Simulation summary

Formula, Space group, Case, Method, Remark, Result
Ni3Ag, "Pmm2, orthorhombic", -, PBEsol+SOC, -, density of states N(E) averaged over approximately EF ± 0.2 eV 1.587 states/eV per atom; largest local spin magnetic moment μ_spin 0.583 μ_B; largest orbital moment magnitude on any atom 0.062 μ_B
GaBi, "I4/m, tetragonal", at 3 GPa, DFT (r2SCAN), doubtful, density of states N(E) averaged over approximately EF ± 0.2 eV 0.445 states/eV per atom
Ti4Mn3Ru, "Pmmm, orthorhombic", -, MVS, doubtful, density of states N(E) averaged over approximately EF ± 0.2 eV 0.746 states/eV per atom; degree of spin polarisation around EF -59.19 %; largest local spin magnetic moment μ_spin 2.177 μ_B
Sc3AsSeS, "Imm2, orthorhombic", -1.5% biaxial strain in the (001) plane, HSE12s, -, density of states N(E) averaged over approximately EF ± 0.2 eV 0.351 states/eV per atom
Ba2CoAl, "R3m, rhombohedral", -, DFT (PBEsol), -, density of states N(E) averaged over approximately EF ± 0.2 eV 1.100 states/eV per atom; Fermi-surface average of vF 2.141 10⁵ m/s; Hill shear modulus 3.53 GPa; E_VRH 9.91 GPa; C11 34.84 GPa; C12 29.35 GPa
CoPtAs, "P4/nmm, tetragonal", on the lattice of CoNiAs, DFT (r2SCAN), -, density of states N(E) averaged over approximately EF ± 0.2 eV 0.243 states/eV per atom
MgGa6Al, "P4/mmm, tetragonal", -, HSEsol, "doubtful: the k-mesh, or the interpolation on it, may be too coarse", density of states N(E) averaged over approximately EF ± 0.2 eV 0.316 states/eV per atom
TaNb4Ru5, "P2/m, monoclinic", -, DFT-LDA, -, density of states N(E) averaged over approximately EF ± 0.2 eV 0.687 states/eV per atom
Pd2Ge, "P63/mmc, hexagonal", -, DFT (r2SCAN), -, density of states N(E) averaged over approximately EF ± 0.2 eV 0.483 states/eV per atom
BaIrPtS6, P312, -, mTASK, -, density of states N(E) averaged over approximately EF ± 0.2 eV 0.874 states/eV per atom
In2Ga2SeTe3, "R3m, rhombohedral", -2.4% biaxial strain in the (0001) plane, DFT (r2SCAN), doubtful, density of states N(E) averaged over approximately EF ± 0.2 eV 0.330 states/eV per atom; strain energy per atom 7.863 meV per atom
Mn4Co3Pt, "P4/mmm, tetragonal", -, DFT-LDA, -, density of states N(E) averaged over approximately EF ± 0.2 eV 1.011 states/eV per atom; degree of spin polarisation around EF 41.01 %; Hill shear modulus 85.23 GPa; E_VRH 225.5 GPa; C11 281.0 GPa; C12 128.3 GPa